{"formula": "ordered Ta0.5Nb0.5Rh3", "sg": "P4/mmm", "case": "-4.5% (001) biaxial strain, out-of-plane dimension fixed", "xc": "DFT (r2SCAN)", "R at 589 nm [%]": 61.41, "refractive index at 589 nm": 5.336, "extinction coefficient at 589 nm": 3.895, "refractive index at 193 nm": 0.854, "extinction coefficient at 193 nm": 2.829}
{"formula": "MoPt2Co", "sg": "Cmcm", "case": "keeping the MoRh2Co lattice", "xc": "DFT (PBEsol)", "R at 589 nm [%]": 63.37, "refractive index at 589 nm": 4.689, "extinction coefficient at 589 nm": 4.340, "refractive index at 193 nm": 1.194, "extinction coefficient at 193 nm": 2.399}
{"formula": "TaPt", "sg": "Pm-3m", "xc": "r2SCAN+rVV10", "R at 589 nm [%]": 83.23, "refractive index at 589 nm": 0.653, "extinction coefficient at 589 nm": 3.585, "refractive index at 193 nm": 2.379, "extinction coefficient at 193 nm": 2.754}
{"formula": "Fe3Ge", "sg": "Pm-3n", "xc": "mBEEF", "R at 589 nm [%]": 62.30, "refractive index at 589 nm": 3.534, "extinction coefficient at 589 nm": 4.115, "refractive index at 193 nm": 1.963, "extinction coefficient at 193 nm": 2.162}